RPBE run on Ir4CuCoO8 (F-43m, cubic) (remark: doubtful) finished: density of states within about 0.4 eV of the Fermi level = 0.415 states/eV per atom, spin polarisation near the Fermi level = -10.34 %